Simulation summary

Within optB88-vdW, LaIrIn$_2$ [Cmcm] is found to have a formation energy of -0.55 eV per atom. Measurements on CoSn (P6/mmm) find a formation enthalpy of -7 kcal/mol (298 K). Within optPBE-vdW, CoSn [P2$_1$/m] is found to have a formation energy of 0.08 eV per atom. PbGeO4 [P21/c] was studied in BEEF-vdW, where its formation energy equals -1.11 eV per atom. Hg$_3$Cd$_3$S$_5$Se [P3m1] was studied in DFT-PBEsol, where its formation energy equals -0.42 eV per atom. Within r2SCAN+rVV10, SnMoTe$_4$ [Pmmn] is found to have a formation energy of -0.04 eV per atom. MgZr$_3$O [Pm$\bar{3}$m] was studied in DFT-r2SCAN, where its formation energy equals -1.11 eV per atom. Within DFT-r2SCAN, NaGeP [P3m1] is found to have a formation energy of -0.35 eV per atom. Within vdW-DF3-opt2, Rb$_2$TeCl$_4$I$_2$ [I4/m] (remark: doubtful: it includes the strain energy of another functional's geometry) is found to have a formation energy of -1.34 eV per atom.